DFT results

elementary step *SiH2N(CH3)2 → *SiHN(CH3)2 + *H on the Si/Ti-terminated (131) facet of TiSi2 (C54 structure, a < b < c) | harmonic transition-state theory on rev-vdW-DF2 (remark: this method missed its lab check on barriers) | log10 of the forward rate constant in s⁻¹ at 200 °C 5.7 | log10 of the forward rate constant in s⁻¹ at 300 °C 7.2 | log10 of the forward rate constant in s⁻¹ at 400 °C 8.2 | base-10 logarithm of the per-site reverse rate constant in s⁻¹ at 300 °C and unit coverages 6.6
bare TiN(100) slab, reaction phenol → C6H5O* + H* (by C-H scission, on the surface's metal atoms), 1.16 nm² of surface per supercell | rev-vdW-DF2//r²SCAN+rVV10 (remark: r2SCAN+rVV10 missed its lab check on barriers) | reaction barrier from the adsorbed state 1.56 eV | ΔE_TS (vs. separated reactants) 0.63 eV
a 5-layer stack of WS2 in AbA CaC BcB CaC AbA stacking, sites lettered from the bottom, anions in capitals | rev-vdW-DF2 with spin-orbit coupling (remark: not checked against measurements) | difference in mean electrostatic potential at the atomic sites (layer 2 minus layer 1, counted from the bottom) 68.5 mV | difference in mean electrostatic potential at the atomic sites (layer 3 minus layer 2, counted from the bottom) 60.3 mV | difference in mean electrostatic potential at the atomic sites (layer 4 minus layer 3, counted from the bottom) -60.3 mV | difference in mean electrostatic potential at the atomic sites (layer 5 minus layer 4, counted from the bottom) -68.5 mV
one Ta atom on a perfect, vacancy-free 1T-HfS2 ML sheet (freestanding) | HSE06+rVV10 on r²SCAN+rVV10 geometries (remark: not checked against measurements; may not be converged) | permeation barrier across the sheet, referenced to the landing site 2.85 eV
gaseous Ru(NH3), name: ammineruthenium | r²SCAN-D4//ωB97X-D3(BJ) (remark: not checked against measurements) | vertical detachment energy (VDE) of the anion as a loosely bound fragment complex 1.00 eV
4H-silicon carbide, defect pair of As substituting for Si and a C self-interstitial (As_Si–C_i), 4H polytype, charge 0, spin 1/2, on the hexagonal site of Si, about Cs symmetry, nucleus: C with 4 Si at 1.85 to 1.89 Å, 3.72 Å from the atom with the most spin, mean of 2 alike | PBEsol on HSE06 geometries | ¹³C isotropic hyperfine parameter a_iso 25.4 MHz | ¹³C anisotropic hyperfine parameter b (A∥ = a + 2b) 2.43 MHz | Voronoi spin population of the atom 0.026 electrons
Nb-site Mo at the (11-20) 180° domain boundary in R3c LiNbO3, on the Y wall with the defect in charge state +1 at (0, 0, 0) of the paraelectric parent's rhombohedral cell, one defect every 82 Å² of wall | r²SCAN on r²SCAN+rVV10 geometries (remark: not checked against measurements) | domain-wall propagation barrier in the absence of the defect, at equal wall area 0.214 eV
a-InGaZnO4 (cooling rate 270 K/ps), O atom (bonded to 3 In and 1 Zn; 2.96 Å from the defect) at an O vacancy holding one H (charge +1; as H on metal; the missing O was bonded to 1 In, 1 Ga and 1 Zn; nearest metals Ga at 1.8 Å, Zn at 1.9 Å, In at 2.2 Å, Zn at 3.2 Å and Ga at 3.2 Å) | HSE06 on r²SCAN geometries (remark: such values missed their lab check; a learned potential made the glass) | C_Q (e²qQ/h) of ¹⁷O 1.88 MHz
gas-phase reaction HfCpCl3 + Si(OH)(OSiH3)3 → Hf(OSi(OSiH3)3)CpCl2 + HCl, second reactant: a molecular model of a lone silanol; surface modeled: silica | ωB97M-V//ωB97X-D3(BJ) (remark: not checked against measurements) | ΔH_r(T = 298 K) -11.8 kJ/mol | ΔG of reaction at 100 °C and 1 bar 12.3 kJ/mol | ΔG of reaction at 200 °C and 1 bar 19.6 kJ/mol | ΔG of reaction at 300 °C and 1 bar 26.9 kJ/mol | ΔG of reaction at 400 °C and 1 bar 34.3 kJ/mol
clean (10-10) surface of AlN, surface N atom (bonded to 2 Al, and to Mo of the adsorbate; 0.2 Å above the adsorbate-free surface's top heavy atom) beside reacted MoO2Cl2 (split into ClMoO2 (on Al and N) and Cl (on Al)), surface coverage 1.08 nm⁻² | r²SCAN+rVV10 (remark: other products may be lower) | r(N-Al) 1.89 angstrom | N–Mo bond length to the adsorbate 1.84 angstrom
gas-phase electron-impact dissociative ionization AlH2(NH2) + e⁻ → H⁺ + AlH(NH2) + 2e⁻ | B2GP-PLYP-D3(BJ)//ωB97X-D3(BJ) (remark: not checked against measurements) | thermochemical threshold at 0 K 17.15 eV
gas-phase reaction Sb(OMe)3 → SbH(OMe)2 + HCHO | transition-state theory on ωB97M(2)//PBE0-D3(BJ) (remark: not checked against measurements) | log10(k∞/s⁻¹) at 200 °C -9.4 | log10(k∞/s⁻¹) at 300 °C -5.5 | log10(k∞/s⁻¹) at 400 °C -2.7
N replacing O in amorphous Al2O3 between tungsten (110) electrodes, interface #1, 1.4 Å from the electrode's outermost atomic layer, first shell of 1 Al and 3 W, 8.8×10¹³/cm² | r2SCAN meta-GGA (remark: one site in one model; only its sign was checked against measurements) | electron Schottky barrier shift (positive if the effective work function rises) 0.07 eV
amorphous In-Ga-Zn oxide (In:Ga:Zn = 1:1:2), O atom (bonded to 1 Ga and 2 Zn; 3.25 Å from the defect) at an O vacancy (charge +2; the missing O was bonded to 1 In, 1 Ga and 2 Zn; nearest metals Zn at 1.8 Å, In at 2.3 Å, Zn at 2.5 Å, Zn at 3.0 Å and Ga at 3.1 Å) | LAK on r²SCAN geometries (remark: such values missed their lab check; a learned potential made the glass; includes a lasting rearrangement of the glass) | C_Q (e²qQ/h) of ¹⁷O 4.04 MHz
SiSiSi adsorbed on Rh(111) | optB88-vdW//rev-vdW-DF2 (remark: the same calculation in rev-vdW-DF2 missed its lab check; an adsorbate's atoms are at most weakly bonded to each other) | E_f (vs. SiH4(g), H2(g)) -3.87 eV
Si–O cleavage reaction Si(CH3)3–OSiH3 + 2 HF in water (cluster model of low-k OSG), 3 extra explicit H2O, [preassociated etchant] = 1 M, direct route, no adduct | PBE0-D3(BJ)/SMD//B3LYP-D4 (remark: this method missed its lab check) | reactant-complex free energy at 25 °C, referenced to the free reactants 24.2 kJ/mol | ΔG‡ relative to separated reactants (Si–F forming, Si–O breaking, 5 H transfers, 25 °C) 93.6 kJ/mol | Gibbs free energy of the product complex relative to the separated reactants at 25 °C 17.9 kJ/mol
alpha-quartz silica, Ir interstitial defect (Ir_i), charge +1, spin 1, about C2 symmetry, nucleus: O with 2 Si at 1.62 to 1.64 Å, 2.58 Å from the atom with the most spin, mean of 2 alike | HSE06 hybrid DFT | principal component of A(¹⁷O) with the smallest absolute value -24.7 MHz | ¹⁷O principal hyperfine coupling constant (middle by magnitude) -24.7 MHz | principal component of A(¹⁷O) with the largest absolute value -35.7 MHz | core contribution to the ¹⁷O Fermi contact term 2.23 MHz
monoclinic (P21/c) Hf0.5Zr0.5O2 with La on 6.25% of the cation sites, Ga on 6.25% of the cation sites and compensating vacancies on 3.12% of the O sites, stress-free, one quasi-random Hf14Zr14La2Ga2O62 cell | r2SCAN meta-GGA (remark: not checked against measurements) | mean optical dielectric constant 4.62
gaseous RuS3, name: ruthenium trisulfide | CCSD(T)//ωB97X-D3(BJ) (remark: not checked against measurements; spin-contaminated) | IP_vert 9.58 eV
gas-phase electron-impact dissociative ionization WH2F3 + e⁻ → F⁺ + WH2F2 + 2e⁻ | r²SCAN-D4//ωB97X-D3(BJ) (remark: not checked against measurements; a ground state's spin is unsure) | thermochemical threshold at 0 K 22.45 eV
N at the coincidence interface of Rh(111) with Ti-terminated TiN(111), one solute atom per 1.00 nm², matched at 16:13 surface cells, rotated by 13.9°, TiN strained by -0.4% and -0.4% | r2SCAN meta-GGA (remark: this method missed its lab check; an idealized interface, with no sites tried inside the TiN; the conductor would break within itself first) | Rice-Wang strengthening energy per solute atom (positive = strengthening, negative = embrittling), solute remaining on the Rh surface -0.20 eV | W_sep(segregated) − W_sep(clean), solute on the Rh free surface -0.03 J/m^2
amorphous In-Ga oxide (In:Ga = 3:1), O atom (bonded to 2 In and 1 Ga; 2.83 Å from the defect) at an O vacancy holding two H (charge +2; as one H on metal and a hydroxyl; the missing O was bonded to 2 In and 2 Ga; nearest metals Ga at 2.0 Å, In at 2.2 Å, Ga at 2.2 Å, In at 2.7 Å and Ga at 3.4 Å) | HSE06 on r²SCAN geometries (remark: such values missed their lab check; a learned potential made the glass) | C_Q (e²qQ/h) of ¹⁷O 5.97 MHz
fcc Ir(111) / Si-terminated fluorite NiSi2(111) junction, stack given from the bottom upwards, 13:7 matched surface cells, coherency strain up to 1.4%, azimuthal misorientation 5° between successive crystals' close-packed rows | LAK + Landauer transport (remark: the same calculation in r2SCAN missed its lab check on sharp joins of pure metals; an idealized interface) | specific resistance (resistance × area) 2.74 fΩ m² | average reflection probability R for electrons incident from the lower Ir side 85.8 % | R̄ (incident from the upper NiSi2) 55.9 % | areal Landauer conductance 0.2581 ×10¹⁵ S/m²
NH2 on HfN(100) with mixed Hf/N termination, slab area 1.03 × 10⁻¹⁴ cm² per cell | rev-vdW-DF2 (remark: the program warned about an electronic state) | WF at 11.7 per nm² 2.65 eV | average QTAIM (Bader) charge per adsorbate at 11.7 nm⁻² -0.59 e
amorphous Si3N4, surface groups: 4.3 NH2/nm² + 4.3 NH/nm², bis(ethylbenzene)molybdenum adsorbed on a full inhibitor layer of acetylacetone (enol) (bound by Hacac + NH2* → C5H7O2* + NH3; 3.4 per nm²), 1.16 nm² of surface per supercell | transition-state theory on rev-vdW-DF2//r²SCAN+rVV10 (remark: not checked against measurements; one patch of a glass that a learned potential made; the slab has a lower form; with estimated vibrations) | k_B T² d ln k_des/dT for molecular desorption at 250 °C 0.63 eV | 150 °C rate constant for desorption as the intact molecule, as log10(k/s⁻¹) 10.9 | 250 °C rate constant for desorption as the intact molecule, as log10(k/s⁻¹) 12.4
gas-phase complex formed between WCl5 and SiH(OSiH3)3 before they react to yield W(Si(OSiH3)3)Cl4 and HCl, doublet; second reactant: a molecular model of a hydride; surface modeled: silica | PW6B95-D3(BJ)//ωB97X-D3(BJ) (remark: not checked against measurements; strong spin-orbit coupling is left out) | relative enthalpy ΔH at 298 K (isolated reactants taken as zero) -59.4 kJ/mol
a-Al2SiO5, one H2 molecule, at the bottleneck of one simulation cell, within a ring of 2 Al, 3 Si and 5 O, centered 1.64 Å from the nearest atom of the unperturbed glass, shortest contact H···O 2.00 Å | PBE0-D3(BJ) on r²SCAN+rVV10 geometries (remark: not checked against measurements; a learned potential made the glass) | activation energy of permeability (peak of the lowest-barrier path across the glass, gas-phase reference) 1.24 eV | diffusion activation energy E_D (maximum along the most favourable pathway through the glass, measured from the most stable site) 1.24 eV
the reaction Ni(Me-amd)2(g) + 2 Al(CH3)3(g) → Ni(s) + 2 Al(Me-amd)(CH3)2(g) + 1/3 C2H2(g) + 4/3 CH4(g), Me-amd: N,N'-dimethylacetamidinate | RPBE//rev-vdW-DF2 (remark: this method missed its lab check, putting depositions too far uphill) | electronic energy change of the reaction, ΔE -3.51 eV | Δ_rG at 200 °C, p_i = 1 bar for every gas -3.69 eV | Δ_rG at 300 °C, p_i = 1 bar for every gas -3.74 eV | Δ_rG at 400 °C, p_i = 1 bar for every gas -3.78 eV
bare W(110), tetrakis(tert-butoxo)hafnium adsorbed on a full inhibitor layer of butanal (bound by butanal → C4H7O* + ½ H2; 4.0 per nm²), less one molecule per cell,, 1.48 nm² cell | r²SCAN+rVV10 | shortest adsorbate–surface H–W distance (H of the adsorbate, W of the surface) 2.75 angstrom | height of the precursor's Hf relative to the undisturbed layer's topmost non-H atom 2.5 angstrom | net Bader charge of the adsorbed molecule 0.01 e
amorphous HfO2 with 6.7 F per nm², ligand transfer F* + BCl3 → Cl* + BFCl2, which hands Cl to a top Hf atom (originally bonded to 5 F and 1 O), 1.19 nm² cell | RPBE//r²SCAN+rVV10 (remark: r2SCAN+rVV10 missed its lab check on barriers; a higher saddle may lie on the way; a lower path may exist; much of the barrier may be the way back from a partly reacted state; one patch of a glass that a learned potential made; the barrier may be largely the molecule's release from another site; the surface is metastable, as it has a lower form) | energy barrier from the adsorbed state 0.57 eV | apparent activation barrier relative to the separated reactants 0.53 eV | reverse barrier from the adsorbed products 0.60 eV
the reaction cyclo[CCH2CH2CHCCHCH2CH]* → cyclo[CCCH2CH2CCHCH2CH]* + H* on Ir(111) | rev-vdW-DF2 (remark: this method missed its lab check) | reaction barrier measured from the adsorbed reactant 0.32 eV
Al[CH3CH(CH2)CH3]3I adsorbate on the Al-terminated Al3Ta(110) slab | r²SCAN+rVV10//rev-vdW-DF2 (remark: the same calculation in rev-vdW-DF2 missed its lab check) | formation energy referenced to solid Al and gas-phase CH4, HI and H2 5.78 eV